DFT results

formula  system  method  remark  result
InGaZnO₄ glass  reaction Zn-O + H2O → Zn-OH + H-O of one molecule with one Zn-O bond, at one 1.89 Å bond picked as typical, with the attacked Zn bonded to 4 O, and the leaving O to 2 Ga and 1 Zn at angles of 114° and 128° to the bond  transition-state theory on r2SCAN+rVV10  not checked against measurements; a learned potential made the glass; other bonds change too; the search is unsure in glasses with a metal; the attacked bond doesn't fully break; no tunnelling or back reaction  log10 of the reaction rate per bond in s⁻¹ at 400 °C, in equilibrium with the gas at 1 bar -4.1; log10 of the reaction rate per bond in s⁻¹ at 900 °C, in equilibrium with the gas at 1 bar -0.2
cluster of 4 rhodium atoms on a silanized, (101)-oriented α-cristobalite SiO₂ substrate with 2.4 trimethylsilyloxy and 2.4 OH groups per square nanometre  lowest flat-lying form  r2SCAN+rVV10  may include a change of the surface itself; an atom lies within the surface; the flat form isn't level  smallest Rh-Rh separation within the cluster 2.31 Å; shortest bond length to surface H 1.94 Å; cluster charge by Bader (QTAIM) partitioning 0.14 e; total Hirshfeld spin moment of the cluster 3.8 μ_B; cluster–support adhesion energy, E_adh (gas-phase cluster fixed in the adsorbed geometry as reference, positive for binding) 2.31 eV